{"formula": "A15 Ta3Sn", "case": "crystal structure from r2SCAN", "xc": "r2SCAN+SOC", "⟨vF⟩ [×10⁵ m/s]": 3.04}
{"formula": "MgNi2-type NbZn2", "case": "crystal structure from r2SCAN", "xc": "r2SCAN+SOC", "⟨vF⟩ [×10⁵ m/s]": 3.92}
{"formula": "NiAs-type RhTe", "case": "crystal structure from r2SCAN", "xc": "r2SCAN+SOC", "⟨vF⟩ [×10⁵ m/s]": 6.38}
{"formula": "MoGe2", "sg": "Pnma", "case": "r2SCAN structure, axes b < a < c", "xc": "hybrid DFT (HSE06)", "remark": "its Fermi surface is small, so slight doping could change this greatly", "⟨vF⟩ [×10⁵ m/s]": 3.99}
{"formula": "BiPtSe", "sg": "P213", "case": "r2SCAN structure", "xc": "LAK", "⟨vF⟩ [×10⁵ m/s]": 4.91}
{"formula": "orthorhombic Pd3 Ti2", "sg": "Cmcm", "case": "r²SCAN geometry, cell setting with c < b < a", "xc": "DFT (r2SCAN)", "⟨vF⟩ [×10⁵ m/s]": 3.16}
{"formula": "YSi2", "sg": "P6/mmm", "case": "r2SCAN structure", "xc": "DFT (r2SCAN)", "remark": "the lattice has imaginary phonons at 295 K in one or more functionals", "⟨vF⟩ [×10⁵ m/s]": 8.15}
{"formula": "CrB-type TaB", "case": "at the r2SCAN equilibrium geometry, lattice constants ordered c < a < b", "xc": "DFT (r2SCAN)", "⟨vF⟩ [×10⁵ m/s]": 7.83}